* Ga2MoO4(SeO3)2 [Pnma]: DFT (r2SCAN) quadrupole coupling size (Mo) 5.72 MHz, highest NQR line (Mo) 1.60 MHz